AM05 predicts that trigonal Al10MoNi in P312 (ε_biax = -1.5% in the (0001) plane, all other strains zero) has a density of electronic states g(E) within roughly 0.4 eV on either side of the Fermi level of 0.481 states/eV per atom, a ΔE vs. the undeformed cell of 5.975 meV atom⁻¹ and a mean biaxial stress (tension positive) of -4.592 GPa. LDA gives orthorhombic VW2Ti3N6 in Amm2 a density of electronic states g(E) within roughly 0.4 eV on either side of the Fermi level of 0.410 states/eV per atom. GGA-PBE predicts that monoclinic C7Si5 in Cm has a density of electronic states g(E) within roughly 0.4 eV on either side of the Fermi level of 0.084 states/eV per atom. rev-vdW-DF2 predicts that cubic Co7Sc4Ge6 in Im-3m (+1.6% strain applied along the [111] axis) has a density of electronic states g(E) within roughly 0.4 eV on either side of the Fermi level of 0.584 states/eV per atom. GGA-PBEsol predicts that ZrIrCo5Ge6 in Cmm2 has a density of electronic states g(E) within roughly 0.4 eV on either side of the Fermi level of 0.667 states/eV per atom. LDA gives orthorhombic Mg2AsO5 in Pnnm (remark: doubtful) a density of electronic states g(E) within roughly 0.4 eV on either side of the Fermi level of 0.482 states/eV per atom. In the lab, Co (P63/mmc) shows an ordered moment of 1.72 μB (for Co, 0 K, neutron diffraction). GGA-PBE predicts that cubic cobalt (Co) in I-43m has a density of electronic states g(E) within roughly 0.4 eV on either side of the Fermi level of 1.071 states/eV per atom, a spin polarization P close to the Fermi level of -71.41 % and a highest spin magnetic moment among all atomic sites of 1.864 μ_B. GGA-PBEsol predicts that monoclinic Ta2ZrC3 in C2/m has a density of electronic states g(E) within roughly 0.4 eV on either side of the Fermi level of 0.287 states/eV per atom. LDA predicts that MnFePtNi in Pmmm (+2.4% biaxial strain in the (001) plane, other dimensions held) has a density of electronic states g(E) within roughly 0.4 eV on either side of the Fermi level of 1.084 states/eV per atom, a highest spin magnetic moment among all atomic sites of 2.890 μ_B, a ΔE vs. the undeformed cell of 18.89 meV atom⁻¹ and a mean biaxial stress (tension positive) of 10.25 GPa. RPBE gives rhombohedral SnMn3P in R-3m a density of electronic states g(E) within roughly 0.4 eV on either side of the Fermi level of 0.554 states/eV per atom and a highest spin magnetic moment among all atomic sites of 2.931 μ_B. GGA-PBEsol predicts that monoclinic V3NbO8 in Cm (FM spin arrangement) has a density of electronic states g(E) within roughly 0.4 eV on either side of the Fermi level of 0.425 states/eV per atom, a spin polarization P close to the Fermi level of 86.34 % and a highest spin magnetic moment among all atomic sites of 1.115 μ_B. r²SCAN predicts that trigonal ZrHf5C2N4 in P-3m1 has a density of electronic states g(E) within roughly 0.4 eV on either side of the Fermi level of 0.250 states/eV per atom. AM05 gives rhombohedral PdCoSi4 in R-3m (-3% strain applied along the [0001] axis) (remark: doubtful: the average over energy may be far from the value at the Fermi level itself, and can even change the other way) a density of electronic states g(E) within roughly 0.4 eV on either side of the Fermi level of 0.220 states/eV per atom. vdW-DF-cx predicts that monoclinic Ni6PtIrSi8 in Pm has a density of electronic states g(E) within roughly 0.4 eV on either side of the Fermi level of 0.277 states/eV per atom. GGA-PBEsol gives rhombohedral Zn12MoW in R-3m ((0001) plane strained biaxially by -4.5%) (remark: doubtful) a density of electronic states g(E) within roughly 0.4 eV on either side of the Fermi level of 0.364 states/eV per atom. PBE+D3(BJ) predicts that stage-1 rubidium graphite (at p = 4 GPa) (remark: doubtful) has a density of electronic states g(E) within roughly 0.4 eV on either side of the Fermi level of 0.173 states/eV per atom. GGA-PBE predicts that V2WMoO8 in P-6m2 has a density of electronic states g(E) within roughly 0.4 eV on either side of the Fermi level of 0.234 states/eV per atom, a spin polarization P close to the Fermi level of -37.02 % and a highest spin magnetic moment among all atomic sites of 0.778 μ_B. LDA predicts that MnCd in Pm-3m has a density of electronic states g(E) within roughly 0.4 eV on either side of the Fermi level of 0.716 states/eV per atom and a highest spin magnetic moment among all atomic sites of 3.669 μ_B. GGA-PBE predicts that trigonal Sn3Mg4SiAs8 in P3m1 has a density of electronic states g(E) within roughly 0.4 eV on either side of the Fermi level of 0.166 states/eV per atom, a Hill shear modulus of 17.22 GPa, an aggregate Young's modulus Y (VRH) of 45.73 GPa, an elastic modulus C11 of 73.46 GPa, an elastic modulus C12 of 40.73 GPa and an elastic modulus C13 of 23.72 GPa. r²SCAN predicts that orthorhombic ZrTa6C7 in Immm has a density of electronic states g(E) within roughly 0.4 eV on either side of the Fermi level of 0.291 states/eV per atom. GGA-PBEsol gives tetragonal AlIn6P5As2 in I4mm a density of electronic states g(E) within roughly 0.4 eV on either side of the Fermi level of 0.415 states/eV per atom. LDA predicts that hexagonal Co6NbGe6 in P6/mmm has a density of electronic states g(E) within roughly 0.4 eV on either side of the Fermi level of 0.785 states/eV per atom. GGA-PBEsol predicts that trigonal TaTiCrN3 in P3m1 (remark: doubtful) has a density of electronic states g(E) within roughly 0.4 eV on either side of the Fermi level of 0.776 states/eV per atom. revTPSS predicts that orthorhombic IrRu2NbO8 in Cmm2 has a density of electronic states g(E) within roughly 0.4 eV on either side of the Fermi level of 0.466 states/eV per atom. LDA predicts that tetragonal Cu2Ca3O4Cl2 in I4/mmm (-2.4% strain applied along the [001] axis) has a density of electronic states g(E) within roughly 0.4 eV on either side of the Fermi level of 0.144 states/eV per atom. RPBE gives trigonal TaSiC2 in P3m1 a density of electronic states g(E) within roughly 0.4 eV on either side of the Fermi level of 0.318 states/eV per atom. GGA-PBEsol predicts that W5Ge3Si7 in Fmm2 has a density of electronic states g(E) within roughly 0.4 eV on either side of the Fermi level of 0.174 states/eV per atom. PBE+D3(BJ) predicts that orthorhombic W3NbSe8 in Imm2 (-3% strain applied along the [001] axis) (remark: doubtful) has a density of electronic states g(E) within roughly 0.4 eV on either side of the Fermi level of 0.279 states/eV per atom. optB88-vdW predicts that Ti3AlB2 in P63/mmc (on the lattice of Ti3AlC2) has a density of electronic states g(E) within roughly 0.4 eV on either side of the Fermi level of 0.670 states/eV per atom. LAK predicts that monoclinic MoWTe4 in P2_1/m has a density of electronic states g(E) within roughly 0.4 eV on either side of the Fermi level of 0.262 states/eV per atom. rev-vdW-DF2 gives monoclinic In4Ag6AuNi in Cm (ε_biax = +2% in the (010) plane, all other strains zero) a density of electronic states g(E) within roughly 0.4 eV on either side of the Fermi level of 0.369 states/eV per atom. GGA-PBE predicts that monoclinic ZrSi5C3Ge3 in Pm (at p = 8 GPa) has a density of electronic states g(E) within roughly 0.4 eV on either side of the Fermi level of 0.283 states/eV per atom.